DFT results

- Cs2CaCl2I2 [I4/mmm]: r²SCAN wavenumber of the lowest-lying optical phonon at the Brillouin zone centre (negative if imaginary) 30.83 cm^-1, average ε∞ 2.842, zero-frequency electronic refractive index (directional average) 1.686, refractive index difference ne − no 0.021
- ScAlN₂ [#166]: PBEsol wavenumber of the lowest-lying optical phonon at the Brillouin zone centre (negative if imaginary) 217.2 cm^-1, directionally averaged lattice thermal conductivity κL at 300 K 27.14 W/(m·K), in-plane (⊥ c) lattice thermal conductivity at 300 K 26.98 W/(m·K), c-axis component of the lattice thermal conductivity tensor at 300 K 27.46 W/(m·K), directionally averaged lattice thermal conductivity at 300 K without isotope scattering 27.15 W/(m·K)
- YZrIr₂Al [#119]: HSE06 wavenumber of the lowest-lying optical phonon at the Brillouin zone centre (negative if imaginary) 87.37 cm^-1
- Au₃TaS₄ [#215]: r²SCAN wavenumber of the lowest-lying optical phonon at the Brillouin zone centre (negative if imaginary) 13.21 cm^-1
- Cu₂NiSiO₄ [#10], -1.6% axial strain in the [001] direction: MACE-MPA-0 (machine-learned potential) wavenumber of the lowest-lying optical phonon at the Brillouin zone centre (negative if imaginary) 101.2 cm^-1
- hexagonal molybdenum phosphide, +3% (112̄0) biaxial strain, out-of-plane dimension fixed: LDA wavenumber of the lowest-lying optical phonon at the Brillouin zone centre (negative if imaginary) 365.7 cm^-1
- ZrMoSe₃Te [#156], +4.5% [11̄00]/[0001] shear strain: rVV10 wavenumber of the lowest-lying optical phonon at the Brillouin zone centre (negative if imaginary) 17.74 cm^-1
- Ti4Ir [I4/m]: HSE06 wavenumber of the lowest-lying optical phonon at the Brillouin zone centre (negative if imaginary) 137.0 cm^-1
- Sc₂ZrGaO [#123]: MACE-MPA-0 (machine-learned potential) wavenumber of the lowest-lying optical phonon at the Brillouin zone centre (negative if imaginary) 128.8 cm^-1
- BaSnN₂ [#129], lattice fixed to that of BaTiN₂: HSE06 wavenumber of the lowest-lying optical phonon at the Brillouin zone centre (negative if imaginary) 94.92 cm^-1
- NaSrAlF6 [P312]: HSE06 wavenumber of the lowest-lying optical phonon at the Brillouin zone centre (negative if imaginary) 61.22 cm^-1
- LaMn₂AlGaC [#99]: PBEsol wavenumber of the lowest-lying optical phonon at the Brillouin zone centre (negative if imaginary) 141.0 cm^-1
- TiCu₂Ga [#216]: HSE06 wavenumber of the lowest-lying optical phonon at the Brillouin zone centre (negative if imaginary) 159.0 cm^-1
- MoPt3 [Pm-3m], on the lattice of CrPt3: PBEsol wavenumber of the lowest-lying optical phonon at the Brillouin zone centre (negative if imaginary) 125.6 cm^-1
- Mn₂Co₃Tl [#65], lattice fixed to that of Mn₂Co₃Al: r²SCAN wavenumber of the lowest-lying optical phonon at the Brillouin zone centre (negative if imaginary) 87.43 cm^-1
- Ba₂TlSbO₆ [#87], at a pressure of 12 GPa: HSE06 wavenumber of the lowest-lying optical phonon at the Brillouin zone centre (negative if imaginary) 60.26 cm^-1